{"formula": "one Cd atom on suspended single-layer 1H-WSe₂ with one O substituting for Se on the upper side", "case": "where it lands from above", "xc": "r2SCAN+rVV10", "QTAIM charge of Cd [e]": 0.16, "local magnetic moment on the Cd atom from Hirshfeld partitioning [μ_B]": 0.00, "net magnetic moment (spin) [μ_B]": 0.0, "distance of closest approach between Cd and O atoms [angstrom]": 2.65}
{"formula": "one Cd atom on a free-standing trigonal-prismatic (1H) MoSe₂ monolayer lacking one Se atom in the upper face and the Se atom directly beneath it", "case": "where it lands", "xc": "r2SCAN+rVV10", "QTAIM charge of Cd [e]": 0.26, "local magnetic moment on the Cd atom from Hirshfeld partitioning [μ_B]": 0.59, "net magnetic moment (spin) [μ_B]": 2, "distance of closest approach between Cd and Mo atoms [angstrom]": 3.03}
{"formula": "RuSi", "sg": "No. 221", "case": "Cdᵢ diffusion", "xc": "r²SCAN", "net Bader charge of the Cd atom in the transition state [e]": -0.22, "magnetic moment of Cd at the transition state [μ_B]": 0, "saddle-point relaxation volume [Å3]": 35.1, "closest Cd-Si contact in the saddle-point configuration [angstrom]": 2.26, "closest Cd-Ru contact in the saddle-point configuration [angstrom]": 2.41}
{"formula": "TaN", "sg": "No. 187", "case": "Cd diffusion via vacancies, on N's site, paired with a vacancy of N", "xc": "r²SCAN", "remark": "a structure wasn't relaxed in its final electronic state", "net atomic charge of Cd from Bader analysis, lowest-energy state [e]": -0.55, "magnetic moment of Cd in the lowest-energy state [μ_B]": 0.08, "defect relaxation volume in the ground state [Å3]": 17.9, "nearest cadmium-tantalum separation in the lowest-energy state [angstrom]": 2.40, "nearest cadmium-nitrogen separation in the lowest-energy state [angstrom]": 2.65}